{"compound": "Si-doped GaN (P63mc, 2.08% of Ga sites substituted, 9.2×10²⁰ cm⁻³)", "system": "periodically doped with neutral impurities, r2SCAN cell parameters from before doping, excluding SOC", "method": "LAK on r²SCAN geometries", "remark": "the same calculation in HSE06 missed its lab check", "free-carrier optical mass for light polarised along c (rigid-band host, equal electron concentration) [mₑ]": 0.390, "optical effective mass normal to c of the undoped host at the same electron density in the rigid-band approximation [mₑ]": 0.437}
{"compound": "GaN (P63mc) with Mg on 2.08% of the Ga sites (9.2×10²⁰ cm⁻³)", "system": "periodic array of neutral dopants, at the undoped r2SCAN lattice, no spin-orbit coupling", "method": "TASK on r²SCAN geometries", "remark": "the same calculation in HSE06 missed its lab check", "m*_opt along c (rigid-band model of the undoped host at the same hole density) [mₑ]": 1.43, "optical effective mass in the plane normal to c of the pure host with the Fermi level rigidly shifted to give the same hole density [mₑ]": 1.40}
{"compound": "InGaZnO4 (R3m) with Ti on 6.25% of the Zn sites (7.7×10²⁰ cm⁻³)", "system": "crystal with Ga and Zn in separate layers, periodic array of neutral dopants, at the undoped r2SCAN lattice, no spin-orbit coupling", "method": "TASK on r²SCAN geometries", "remark": "the same calculation in HSE06 missed its lab check", "free-carrier optical mass for light polarised along c (rigid-band host, equal electron concentration) [mₑ]": 0.655, "optical effective mass normal to c of the undoped host at the same electron density in the rigid-band approximation [mₑ]": 0.456}
{"compound": "2H polytype of WSe2 (P63/mmc) with niobium replacing 12.5% of the tungsten (2.0×10²¹ dopant atoms per cm³)", "system": "layered crystal in bulk form, neutral dopant superlattice, r2SCAN+rVV10 cell parameters of the undoped host, SOC excluded", "method": "TASK on r²SCAN+rVV10 geometries", "remark": "the same calculation in HSE06 missed its lab check", "m*_opt along c (rigid-band model of the undoped host at the same hole density) [mₑ]": 1.58, "optical effective mass in the plane normal to c of the pure host with the Fermi level rigidly shifted to give the same hole density [mₑ]": 0.708}
{"compound": "crystalline InGaZnO4 (R3m) at a substitutional Ge doping level of 1.4×10²¹/cm³ (Ga-site fraction 11.1%)", "system": "crystal with separate Ga and Zn layers, neutral dopants in a periodic supercell, undoped r2SCAN lattice parameters, without SOC", "method": "TASK on r²SCAN geometries", "remark": "the same calculation in HSE06 missed its lab check", "free-carrier optical mass for light polarised along c (rigid-band host, equal electron concentration) [mₑ]": 0.557, "optical effective mass normal to c of the undoped host at the same electron density in the rigid-band approximation [mₑ]": 0.444}
{"compound": "ZnO (P63mc) with Hf on 2.78% of the Zn sites (1.2×10²¹ cm⁻³)", "system": "periodic array of neutral dopants, at the undoped r2SCAN lattice, no spin-orbit coupling", "method": "TASK on r²SCAN geometries", "remark": "the same calculation in HSE06 missed its lab check", "free-carrier optical mass for light polarised along c (rigid-band host, equal electron concentration) [mₑ]": 0.528, "optical effective mass normal to c of the undoped host at the same electron density in the rigid-band approximation [mₑ]": 0.550}
{"compound": "Ti-substituted ZnO (P63mc, Zn-site dopant fraction 2.78%, dopant concentration 1.2×10²¹ cm⁻³)", "system": "periodically doped with neutral impurities, r2SCAN cell parameters from before doping, excluding SOC", "method": "DFT-r2SCAN", "remark": "the same calculation in HSE06 missed its lab check", "free-carrier optical mass for light polarised along c (rigid-band host, equal electron concentration) [mₑ]": 0.551, "optical effective mass normal to c of the undoped host at the same electron density in the rigid-band approximation [mₑ]": 0.573}
{"compound": "crystalline InGaZnO4 (R3m) at a substitutional Ti doping level of 1.4×10²¹/cm³ (In-site fraction 11.1%)", "system": "crystal with separate Ga and Zn layers, neutral dopants in a periodic supercell, undoped r2SCAN lattice parameters, without SOC", "method": "TASK on r²SCAN geometries", "remark": "the same calculation in HSE06 missed its lab check; dopant states pin the Fermi level, so the carrier count is an estimate", "free-carrier optical mass for light polarised along c (rigid-band host, equal electron concentration) [mₑ]": 0.351, "optical effective mass normal to c of the undoped host at the same electron density in the rigid-band approximation [mₑ]": 0.345}
{"compound": "Si3Ge (P-4m2) with In on 2.08% of the Ge sites (2.5×10²⁰ cm⁻³)", "system": "ordered alloy, periodic array of neutral dopants, at the undoped r2SCAN lattice, no spin-orbit coupling", "method": "TASK on r²SCAN geometries", "remark": "the same calculation in HSE06 missed its lab check", "m*_opt along c (rigid-band model of the undoped host at the same hole density) [mₑ]": 0.284, "optical effective mass in the plane normal to c of the pure host with the Fermi level rigidly shifted to give the same hole density [mₑ]": 0.287}
{"compound": "crystalline InGaZnO4 (R3m) at a substitutional W doping level of 1.4×10²¹/cm³ (In-site fraction 11.1%)", "system": "layered Ga/Zn ordering, periodically repeated neutral impurities of Cs symmetry, r2SCAN lattice of the pure host crystal, spin-orbit coupling not included", "method": "HSE06 on r²SCAN geometries", "remark": "this method missed its lab check; dopant states pin the Fermi level, so the carrier count is an estimate", "free-carrier optical mass for light polarised along c (rigid-band host, equal electron concentration) [mₑ]": 0.312, "optical effective mass normal to c of the undoped host at the same electron density in the rigid-band approximation [mₑ]": 0.308}
{"compound": "P-4m2 Si3Ge doped with 1.5×10²¹ cm⁻³ Sb (12.5% of the Ge sites)", "system": "long-range-ordered alloy, regularly spaced neutral dopants, constrained to the pristine r2SCAN cell, no SO coupling", "method": "TASK on r²SCAN geometries", "remark": "the same calculation in HSE06 missed its lab check", "free-carrier optical mass for light polarised along c (rigid-band host, equal electron concentration) [mₑ]": 0.487, "optical effective mass normal to c of the undoped host at the same electron density in the rigid-band approximation [mₑ]": 0.438}
{"compound": "InGaZnO4 (R3m) with Sn on 25% of the Ga sites (3.1×10²¹ cm⁻³)", "system": "crystal with Ga and Zn in separate layers, periodic array of neutral dopants, at the undoped r2SCAN lattice, no spin-orbit coupling", "method": "DFT-r2SCAN", "remark": "the same calculation in HSE06 missed its lab check", "free-carrier optical mass for light polarised along c (rigid-band host, equal electron concentration) [mₑ]": 1.01, "optical effective mass normal to c of the undoped host at the same electron density in the rigid-band approximation [mₑ]": 0.561}